First-principles data

At the ωB97X-D3(BJ) level, the gas-phase addition Mo((CH3)3CN)2Cl2 + CH3OH → Mo((CH3)3CNH)((CH3)3CN)(CH3O)Cl2 shows a Hirshfeld atomic charge q(Mo) in the product of 0.78 e.